- CoPdSn6 (R-3, #148), lattice parameters set to CoCuSn6 values: r2SCAN DOS within ~0.2 eV of EF 0.584 states/eV per atom, stiffness matrix element C11 88.29 GPa, stiffness matrix element C12 91.22 GPa, stiffness matrix element C13 66.03 GPa, stiffness matrix element C33 81.91 GPa, stiffness matrix element C44 -0.61 GPa
- Mn2Fe2Co3 (Cm, #8): r2SCAN DOS within ~0.2 eV of EF 0.585 states/eV per atom, spin polarization P close to the Fermi level -50.60 %, highest spin magnetic moment among all atomic sites 3.495 μB
- Hf3Ga2 (P4/mbm, #127): PBEsol DOS within ~0.2 eV of EF 1.030 states/eV per atom
- Au5Ag4Bi (P3m1, #156): r2SCAN DOS within ~0.2 eV of EF 0.300 states/eV per atom